With r2SCAN+rVV10, we obtain for NiRh₃Se₈ in C2/m, #12 a per-atom electron population of the occupied Ni(3d) states of 8.6, an occupied Ni 3d band center relative to the Fermi level of -2.54 eV, a per-atom electron population of the occupied Rh(4d) states of 7.9, an occupied Rh 4d band center relative to the Fermi level of -2.59 eV, a per-atom electron population of the occupied Se(4p) states of 4.2 and an occupied Se 4p band center relative to the Fermi level of -3.36 eV.

Calculations on Ta2RuPt6 in C2/m with r2SCAN yield a per-atom electron population of the occupied Ta(5d) states of 3.8, an occupied Ta 5d band center relative to the Fermi level of -3.62 eV, a per-atom electron population of the occupied Ru(4d) states of 7.3, an occupied Ru 4d band center relative to the Fermi level of -2.79 eV, a per-atom electron population of the occupied Pt(5d) states of 8.9 and an occupied Pt 5d band center relative to the Fermi level of -3.84 eV.

Calculations on InZr₄Te₈ in R3̄m, #166 with r2SCAN+rVV10 yield a per-atom electron population of the occupied In(5s) states of 1.6, an occupied In 5s band center relative to the Fermi level of -4.27 eV, a per-atom electron population of the occupied In(5p) states of 1.4, a per-atom electron population of the occupied Zr(4d) states of 2.9, an occupied Zr 4d band center relative to the Fermi level of -2.96 eV and a per-atom electron population of the occupied Te(5s) states of 1.8.

Calculations on Fe₃Ni₂N in P4₁32, #213 with r2SCAN yield a per-atom electron population of the occupied Fe(3d) states of 6.6, an occupied Fe 3d band center relative to the Fermi level of -3.18 eV, a per-atom electron population of the occupied Ni(3d) states of 8.8, an occupied Ni 3d band center relative to the Fermi level of -2.41 eV, a per-atom electron population of the occupied N(2p) states of 4.4 and an occupied N 2p band center relative to the Fermi level of -6.39 eV.

Calculations on BiZnVO₅ in P2₁/c, #14 with r2SCAN yield a per-atom electron population of the occupied V(3d) states of 3.0, a VBM-referenced center of mass of the occupied V 3d partial DOS of -3.31 eV, a per-atom electron population of the occupied O(2p) states of 4.9 and a VBM-referenced center of mass of the occupied O 2p partial DOS of -2.45 eV.

With r2SCAN, we obtain for CaIrZnGe₂ in I4̄m2, #119 a per-atom electron population of the occupied Ir(5d) states of 8.3, an occupied Ir 5d band center relative to the Fermi level of -2.83 eV, a per-atom electron population of the occupied Zn(3d) states of 9.9, an occupied Zn 3d band center relative to the Fermi level of -7.85 eV, a per-atom electron population of the occupied Ge(4s) states of 1.5 and an occupied Ge 4s band center relative to the Fermi level of -9.39 eV.

Calculations on Ba₅Ge₂Te₂ in Cmce, #64 with r2SCAN+rVV10 yield a per-atom electron population of the occupied Ba(5p) states of 6.0, a VBM-referenced center of mass of the occupied Ba 5p partial DOS of -14.23 eV, a per-atom electron population of the occupied Ge(4s) states of 1.7, a VBM-referenced center of mass of the occupied Ge 4s partial DOS of -7.42 eV, a per-atom electron population of the occupied Ge(4p) states of 4.0 and a VBM-referenced center of mass of the occupied Ge 4p partial DOS of -1.21 eV.

With r2SCAN+U, we obtain for BaLa₄Cr₄TiO₁₅ in Cmmm, #65 a per-atom electron population of the occupied Ba(5p) states of 5.9, a VBM-referenced center of mass of the occupied Ba 5p partial DOS of -11.46 eV, a per-atom electron population of the occupied La(5d) states of 1.1, a VBM-referenced center of mass of the occupied La 5d partial DOS of -3.76 eV, a per-atom electron population of the occupied La(4f) states of 0.2 and a VBM-referenced center of mass of the occupied La 4f partial DOS of -2.68 eV.

Calculations on Sc₆AsTe₃Se₂ in C2/m, #12 with r2SCAN yield a per-atom electron population of the occupied Te(5s) states of 1.7, an occupied Te 5s band center relative to the Fermi level of -12.53 eV, a per-atom electron population of the occupied Te(5p) states of 4.7, an occupied Te 5p band center relative to the Fermi level of -4.11 eV, a per-atom electron population of the occupied Se(4p) states of 4.7 and an occupied Se 4p band center relative to the Fermi level of -5.28 eV.

With r2SCAN, we obtain for LaIr₂GaGe in P4/nmm, #129 a per-atom electron population of the occupied Ge(4p) states of 2.8 and an occupied Ge 4p band center relative to the Fermi level of -4.15 eV.

With r2SCAN+rVV10, we obtain for S₂O₆I₂F₂ in P2₁2₁2₁, #19 a per-atom electron population of the occupied S(3p) states of 1.3, a VBM-referenced center of mass of the occupied S 3p partial DOS of -7.00 eV, a per-atom electron population of the occupied I(5p) states of 4.3, a VBM-referenced center of mass of the occupied I 5p partial DOS of -1.88 eV, a per-atom electron population of the occupied O(2p) states of 4.8 and a VBM-referenced center of mass of the occupied O 2p partial DOS of -3.68 eV.

Calculations on HfIr₆Si₄ in P6̄m2, #187 with r2SCAN yield a per-atom electron population of the occupied Hf(5d) states of 2.8, an occupied Hf 5d band center relative to the Fermi level of -3.54 eV, a per-atom electron population of the occupied Ir(5d) states of 8.1, an occupied Ir 5d band center relative to the Fermi level of -3.86 eV, a per-atom electron population of the occupied Si(3p) states of 2.8 and an occupied Si 3p band center relative to the Fermi level of -5.43 eV.